Simulation summary

With HSE06+D3, we obtain for monoclinic bismuth diselenide (C2/m) a theoretical smallest direct gap of 1.369 eV.

Calculations on orthorhombic In3Rh4Mg (Cmmm) with DFT (PBEsol) yield a density of states within about 0.2 eV of the Fermi level of 0.202 states/eV per atom.

Calculations on tetragonal Co4Rh3Ni (P4mm) (-0.75% [110] uniaxial strain) with DFT (PBEsol) yield a mean transverse strain of 0.272 %.

With HSE06+D3(BJ), we obtain for trigonal PtTiSnSe6 (P312) a theoretical band gap of 0.8 eV.

With r²SCAN+rVV10, we obtain for GeSiC3 (R3m) a formation energy of 0.6 eV per atom.

With SevenNet-0 (machine-learned potential), we obtain for UAg2 (Cmcm) a lowest optical phonon at the zone centre (negative if imaginary) of 35.05 cm⁻¹.

Calculations on hexagonal Ru3Re (P63/mmc) with DFT (PBEsol) yield an elastic constant C44 of 218.2 GPa, a Poisson's ratio (Hill average) of 0.245, a longitudinal speed of sound in a polycrystal of 6.652 km/s, a transverse speed of sound in a polycrystal of 3.866 km/s and an elastic Debye temperature of 535.3 K.

Calculations on rhombohedral Ni2Ir2Ru3 (R-3m) with DFT (PBEsol) yield a density of states within about 0.2 eV of the Fermi level of 1.259 states/eV per atom, a shear modulus (Hill average) of 178.8 GPa, a Young's modulus (Hill average) of 451.7 GPa, an elastic constant C11 of 613.1 GPa, an elastic constant C12 of 205.1 GPa and an elastic constant C13 of 158.8 GPa.